DFT results

When a Ge_Al-O_N pair in aluminum nitride (AlN) (charge +1, spin 1/2, about Cs symmetry, nucleus: Al with 1 O at 1.84 Å and 3 N at 1.86 to 1.89 Å, 3.3 Å from the atom with the most spin) is calculated with PBEsol on HSE06 geometries (remark: this charge is never the stable one), the ²⁷Al quadrupolar coupling constant is 10.0 MHz and the spin density integrated over the atom's Voronoi cell is 0.003 electrons.